Computed values

Compound, Case, Theory, Remark, Result
"H_i near the Si₃N₄/Al₀.₂₅Ga₀.₇₅N interface, both polar faces of Al₀.₂₅Ga₀.₇₅N", "1.7 Å into the amorphous Si3N4 from interface 1, the metal face, (0001), of Al0.25Ga0.75N against Si3N4, bonded to 1 N at charge +1, bonded to 1 Ga at charge -1", DFT-r2SCAN, one site in one model; the defect moves or rebonds away from this site; the same calculation in HSE06 missed its lab check, transition level above valence band of Al0.25Ga0.75N (+1/-1) 2.49 eV
a Ga dangling bond (backed by three N) with added H near the interface of SiO2 on the polar faces of Al0.25Ga0.75N, "0.5 Å into the Al0.25Ga0.75N from interface 1, the metal face, (0001), of Al0.25Ga0.75N against SiO2", HISS, one site in one model; a metastable level in HSE06; a lower structure may be missing; the passivant doesn't stay bonded at the defect; the defect moves or rebonds away from this site; a nearby site is lower; a lower state of another sort isn't counted; the same calculation in HSE06 missed its lab check, transition level above valence band of Al0.25Ga0.75N (+2/+1) 3.47 eV
N vacancy close to the Al₀.₂₅Ga₀.₇₅N(0001)/Al₂O₃ interface, "Al₂O₃ on Ga-face Al₀.₂₅Ga₀.₇₅N(0001), interface 1, 1.5 Å deep in the Al₀.₂₅Ga₀.₇₅N, 1 Al + 3 Ga neighbours", DFT-HSE06, one site in one model; the defect moves or rebonds away from this site; not converged with the cell's size; this method missed its lab check, transition level above valence band of Al0.25Ga0.75N (+3/+1) 1.62 eV; transition level below conduction band of Al0.25Ga0.75N (+3/+1) 2.10 eV; transition level above valence band of amorphous Al2O3 (+3/+1) 1.84 eV; transition level below conduction band of amorphous Al2O3 (+3/+1) 3.60 eV